{"formula": "Si3N4 (amorphous, surface F: 4.3 nm⁻², surface NH: 4.3 nm⁻²)", "case": "etch step (*N)3SiF + Cl(g) → (*N)2SiClF + *N• (Cl• breaking the Si-N back bond, from the Si side), initial-state d(Si–F) = 1.58 Å, d(Si–N) = 1.73, 1.77, 1.80 Å, broken bond 1.80 Å, 1.16 nm² surface cell", "xc": "transition-state theory on HSE06-D3(BJ)//r²SCAN+rVV10", "remark": "this method missed its lab check on barriers; a barrierless path may exist; a lower path may exist; for an etchant aimed at that atom, though a free one may go elsewhere; its edge-sharing tetrahedra may be unusually reactive; one patch of a glass that a learned potential made; one site of one small amorphous model; semilocal DFT tends to lower or remove radicals' barriers; the surface is metastable, as it has a lower form", "log10(k/s⁻¹) for barrier crossing from the adsorbed state at 25 °C": 2.6, "log10(k/s⁻¹) for barrier crossing from the adsorbed state at 250 °C": 7.1, "log10(k/s⁻¹) for barrier crossing from the adsorbed state at 600 °C": 9.5}
{"formula": "OH-terminated α-cristobalite SiO2(101), 4.9 single SiOH/nm²", "case": "reaction O-Co(C5H5)* + H2S → O-Co(SH)* + CpH (co-reactant's ligand exchange; following O-H* + CoCp2 → O-Co(C5H5)* + CpH; the grafted Co is bonded to one O and one OH of the surface), 1.63 nm² surface cell", "xc": "transition-state theory on ωB97M-V//r²SCAN+rVV10", "remark": "r2SCAN+rVV10 missed its lab check on barriers; a higher saddle may lie on the way; a spin crossing wasn't calculated; the reference surface isn't in its lowest form", "log10(k/s⁻¹) from the adsorbed state at 100 °C": -2.6, "log10(k/s⁻¹) from the adsorbed state at 200 °C": 0.6, "log10(k/s⁻¹) from the adsorbed state at 300 °C": 2.7, "log10(k/s⁻¹) from the adsorbed state at 400 °C": 4.1}
{"formula": "clean Ge(001)-2x1", "case": "reaction Si4H10(g) → Si2H5* + Si2H5* (dissociative adsorption; the two halves go to facing atoms of two dimer rows) at whichever two nearby dimer atoms give the lowest path (bare Ge and bare Ge), 2.56 nm² surface cell", "xc": "transition-state theory on HSE06-D3(BJ)//r²SCAN+rVV10", "remark": "r2SCAN+rVV10 missed its lab check on barriers; a lower path may exist", "log10(k/s⁻¹) from the adsorbed state at 300 °C": 3.4, "log10(k/s⁻¹) from the adsorbed state at 400 °C": 4.8, "log10(k/s⁻¹) from the adsorbed state at 500 °C": 5.9}